Crystal; Case; Theory; ⁴³Ca nuclear quadrupole coupling constant [MHz]; net unpaired spin inside the atomic Voronoi polyhedron [electrons]
monoclinic Ga2O3; gallium-site beryllium next to gallium-site calcium, charge -1, spin 1/2, on the Ga site with 4 O at a mean 1.84 Å and the Ga site with 6 O at a mean 2.00 Å, about C1 symmetry, nucleus: Ca with 6 O at 2.15 to 2.35 Å, part of the defect, 2.33 Å from the atom with the most spin; DD-PBE0 on HSE06 geometries; -3.98; -0.001